Computed values

DFT (r2SCAN) run on ilmenite-type TiSnO3 [R-3] finished: formation energy from the elements = -2.55 eV atom⁻¹
DFT (PBE) run on La3ZrAs5 [P63/mcm] finished: formation energy from the elements = -1.29 eV atom⁻¹
DFT (PBE) run on ScW2CoB4 [Immm] finished: formation energy from the elements = -0.33 eV atom⁻¹
r²SCAN+U run on Ni3Fe2O6 [C2/m] finished: formation energy from the elements = -1.39 eV atom⁻¹
r²SCAN+rVV10 run on TlAuS [Cmcm] finished: formation energy from the elements = -0.27 eV atom⁻¹
DFT (r2SCAN) run on LaIr2Be2 [I4/mmm] finished: formation energy from the elements = -0.68 eV atom⁻¹
DFT (PBE) run on AgPbTe2 [R-3m] finished: formation energy from the elements = -0.16 eV atom⁻¹
DFT (r2SCAN) run on NaMoOF2 [C2/c] finished: formation energy from the elements = -2.27 eV atom⁻¹
r²SCANh run on LiTlO2 [Pmc21] finished: formation energy from the elements = -1.24 eV atom⁻¹
r²SCAN+U run on LiFe2NbO6 [R3] finished: formation energy from the elements = -2.26 eV atom⁻¹
DFT (r2SCAN) run on VMnP [P-62m] finished: formation energy from the elements = -0.74 eV atom⁻¹
r²SCAN+rVV10 run on iron thiogallate (FeGa2S4) [I-4] finished: formation energy from the elements = -0.74 eV atom⁻¹
DFT (r2SCAN) run on Co3SnGeS2 [R-3m] finished: formation energy from the elements = -0.22 eV atom⁻¹
r²SCAN+rVV10 run on NaV2HSe2 [C2/m] finished: formation energy from the elements = -0.90 eV atom⁻¹
r²SCAN+U run on KAgNi2F6 [Pmn21] finished: formation energy from the elements = -2.26 eV atom⁻¹
DFT (PBE) run on K2PbBe2F8 [R-3m] finished: formation energy from the elements = -2.96 eV atom⁻¹
DFT (PBE) run on YPt4Zn8 [I4/mmm] finished: formation energy from the elements = -0.52 eV atom⁻¹
DFT (r2SCAN) run on ThCo2 [Cmmm] finished: formation energy from the elements = -0.08 eV atom⁻¹
r²SCAN+rVV10 run on HgSc2Se4 [P-3m1] finished: formation energy from the elements = -1.39 eV atom⁻¹
PBE0 run on BeThF6 [I-4] finished: formation energy from the elements = -3.96 eV atom⁻¹
r²SCAN+rVV10 run on K2OsO2Cl4 [I4/mmm] finished: formation energy from the elements = -1.52 eV atom⁻¹
r²SCAN+D4 run on LiAsTeS [C2] finished: formation energy from the elements = -0.58 eV atom⁻¹
r²SCAN+rVV10 run on RbBiMgPdO6 [P312] finished: formation energy from the elements = -1.45 eV atom⁻¹
DFT (r2SCAN) run on Cu2ZnTiS4 [P222] finished: formation energy from the elements = -0.80 eV atom⁻¹
DFT (PBE) run on Rb3AuSe2 [R-3c] finished: formation energy from the elements = -0.97 eV atom⁻¹
DFT (r2SCAN) run on orthorhombic barium cerium oxide [Pnma], ISPIN = 1 finished: formation energy from the elements = -3.43 eV atom⁻¹; vs expt.: BaCeO3 (perovskite, Pnma): formation enthalpy = -1688.6 kJ/mol (powder, 298 K, solution calorimetry)
hybrid DFT (HSE06) run on cubic rubidium calcium trifluoride finished: formation energy from the elements = -3.57 eV atom⁻¹
r²SCAN+rVV10 run on PbMn2ThO6 [Pmc21] finished: formation energy from the elements = -2.56 eV atom⁻¹
r²SCAN+D4 run on C2NS2Br3 [P21/m] finished: formation energy from the elements = 0.26 eV atom⁻¹
r²SCAN+U run on Sr2FeO2(BO3) [Ima2] finished: formation energy from the elements = -2.74 eV atom⁻¹
HSEsol run on RbBiHf2O6 [Amm2] finished: formation energy from the elements = -2.76 eV atom⁻¹
r²SCAN+rVV10 run on Na2PtSe2 [C2/m] finished: formation energy from the elements = -0.94 eV atom⁻¹